| Crystal | System | Method | Remark | Result |
|---|---|---|---|---|
| OH-terminated α-cristobalite SiO2(101) with 4.9 single Si-OH groups per nm² | band of the Si-O stretch of O bonded to Hf and Si (mixed with the Hf-O stretch of O bonded to Hf and Si; motion of the slab's own bonds; one mode per cell) at the reacting site after the step O-HfCl3* + H2S → O-HfCl2(SH)* + HCl (earlier: HfCl4 binds at O-H and loses Cl as HCl), supercell cross-section 1.6 nm² | PBEsol | not checked against measurements; the product may have lower forms; rough, from few k-points | infrared intensity (per cell, summed over both in-plane directions) 200 km/mol |
| Si(100)-(2×1):H with one H bonded to each Si of every dimer | band of the symmetric C-H stretch of CH3 bonded to N (3 modes per cell) at the reacting site after the step Si-H* + Hf(NEtMe)4 → Si-Hf(NEtMe)3* + HNEtMe, supercell cross-section 1.2 nm² | PBEsol | not checked against measurements; the product may have lower forms | infrared intensity (per cell, field normal to the surface) 8.4 km/mol |